Simulation summary

crystal & space group & theory & result \\
\hline
Ca₃Cu₂Zn₂Si₄ & Immm, No. 71 & r²SCAN & Drude plasma energy ħΩ_p 4.08 eV; rms electron group velocity at E_F 5.76 ×10⁵ m/s; ρ·λ 17.9 ×10⁻¹⁶ Ω m²; ω_p,min 3.11 eV; ω_p,max 4.57 eV; product of resistivity and electron mean free path along the most favourable axis 14.3 ×10⁻¹⁶ Ω m² \\
Sc₆NpO₁₂ & R3̄, No. 148 & r²SCAN & density of states effective mass for electrons 24 m_e; effective density of states in the conduction band at 300 K 2.9e+21 cm⁻³; spacing of the two lowest conduction bands in the spin channel of the CBM 0.00 eV; energy distance to the bottom of the conduction band of opposite spin 0.08 eV; DOS effective mass m*_DOS (holes) 21 m_e; effective density of states at the valence band edge at 300 K 2.5e+21 cm⁻³ \\